compound  symmetry  case  theory  remark  ΔE (true interstitial − most stable form, on a host atom's site) [eV]
V2N  P-31m  W migration by the interstitial mechanism  RPBE on r2SCAN geometries  not checked against measurements  0.53
Mo2N  I4_1/amd  interstitial W (W_i) diffusion  PBEsol on r2SCAN geometries  not checked against measurements; the host's order may not be its lowest; the perfect host can distort, which makes this less sure; a lower, rearranged form of the interstitial may be missing  0.30
ZrB2  P6/mmm  interstitial Al (Al_i) diffusion  RPBE on r2SCAN geometries  not checked against measurements  3.64
HfN  Fm-3m  interstitial Ru (Ru_i) diffusion  r2SCAN meta-GGA  not checked against measurements  0.13